Simulation summary

r²SCAN run on WNi9In2 in P4/mmm finished: interband ε2 (3 eV) = 14, interband ε2 (5 eV) = 7.2
r²SCAN run on ScRhAl in Imma finished: interband ε2 (0.5 eV) = 84, interband ε2 (0.75 eV) = 37, interband ε2 (1 eV) = 34, interband ε2 (1.25 eV) = 24, interband ε2 (1.5 eV) = 16, interband ε2 (2 eV) = 16
r²SCAN run on Mg2CuGa8 in P4/mmm finished: interband ε2 (3 eV) = 9.4, interband ε2 (5 eV) = 2.6
r²SCAN run on TiIr2Al8 in Immm finished: interband ε2 (3 eV) = 18, interband ε2 (5 eV) = 13